{"compound": "InAg2Ce", "space_group": "Fm-3m, no. 225", "method": "DFT-PBEsol", "net spin moment [μB per atom]": 0.13}
{"compound": "Ti3Se4", "space_group": "C2/m", "system": "+0.75% uniaxial strain along [001]", "method": "DFT-PBEsol", "net spin moment [μB per atom]": 0.00}
{"compound": "Ni2IrV2Si4", "space_group": "P3m1, no. 156", "system": "-1% uniaxial strain along [0001]", "method": "DFT-r2SCAN", "net spin moment [μB per atom]": 0.21}
{"compound": "HgMn2S2Te", "space_group": "I-4m2, no. 119", "method": "PBEsol+SOC", "remark": "not the ground state", "net spin moment [μB per atom]": 1.62}
{"compound": "Ni4CoPd2", "space_group": "Imm2, no. 44", "system": "on the lattice of Fe2CoNi4", "method": "DFT-PBEsol", "net spin moment [μB per atom]": 0.70}
{"compound": "CrPbS2", "space_group": "P4/nmm, no. 129", "method": "DFT-r2SCAN", "net spin moment [μB per atom]": 0.99}
{"compound": "Mn2ScCaGe2", "space_group": "P-3m1, no. 164", "system": "spins 120° spiral", "method": "DFT-PBEsol", "net spin moment [μB per atom]": 0.00}
{"compound": "FePt2Ni", "space_group": "P4/mmm", "system": "+0.75% biaxial strain in the (001) plane", "method": "DFT-HSE06", "net spin moment [μB per atom]": 1.42}